formula, space group, theory, result, measured
tetragonal copper zirconium selenide Cu4ZrSe4, #121, r²SCAN, crystal density 5.86 g cm⁻³; E_hull (compound itself excluded from the hull) 53 meV/atom; cohesive energy 4.08 eV per atom, -
Fe3Rh4Ga, P4/mmm, r²SCAN, crystal density 10.06 g cm⁻³; E_hull (compound itself excluded from the hull) 1 meV/atom; cohesive energy 5.22 eV per atom; electronic DOS g(E_F) 0.64 per eV per atom, -
trigonal CaSiTeO6, #149, r²SCAN, crystal density 4.55 g cm⁻³; E_hull (compound itself excluded from the hull) 10 meV/atom; cohesive energy 5.20 eV per atom, -
trigonal zirconium titanium carbide ZrTi2C3, #164, r²SCAN, crystal density 5.55 g cm⁻³; E_hull (compound itself excluded from the hull) 61 meV/atom; cohesive energy 7.24 eV per atom; electronic DOS g(E_F) 0.13 per eV per atom, -
tetragonal zinc beryllium telluride ZnBeTe2, #115, r²SCAN, crystal density 5.36 g cm⁻³; E_hull (compound itself excluded from the hull) 19 meV/atom; cohesive energy 2.95 eV per atom, -
tetragonal lithium gallium tin selenide LiGaSnSe4, #82, r²SCAN+rVV10, crystal density 4.68 g cm⁻³; E_hull (compound itself excluded from the hull) 24 meV/atom; cohesive energy 3.46 eV per atom, -
tetragonal Pd-Cu-Au compound PdCu3Au4, #123, r²SCAN, crystal density 15.08 g cm⁻³; E_hull (compound itself excluded from the hull) 9 meV/atom; cohesive energy 3.74 eV per atom; electronic DOS g(E_F) 0.29 per eV per atom, -
orthorhombic strontium gallium telluride SrGa2Te4, #66, r²SCAN+rVV10, crystal density 5.33 g cm⁻³; E_hull (compound itself excluded from the hull) -20 meV/atom; cohesive energy 3.45 eV per atom, -
orthorhombic Ca-Ga compound Ca3Ga5, #63, r²SCAN, crystal density 4.40 g cm⁻³; E_hull (compound itself excluded from the hull) -3 meV/atom; cohesive energy 3.14 eV per atom; electronic DOS g(E_F) 0.24 per eV per atom, -
kesterite-type Cu2ZnSiTe4, -, r²SCAN, crystal density 5.70 g cm⁻³; E_hull (compound itself excluded from the hull) 9 meV/atom; cohesive energy 3.11 eV per atom, Cu2ZnSiTe4 (tetragonal): density 5.795 g/cm³ (from X-ray cell)
cubic Ti-Co-Ru-Ga compound TiCoRuGa, #216, r²SCAN, crystal density 8.88 g cm⁻³; E_hull (compound itself excluded from the hull) -4 meV/atom; cohesive energy 5.24 eV per atom; electronic DOS g(E_F) 0.06 per eV per atom, -
švenekite (CaH4As2O8), -, r²SCAN, crystal density 3.28 g cm⁻³; E_hull (compound itself excluded from the hull) 23 meV/atom; cohesive energy 4.22 eV per atom, -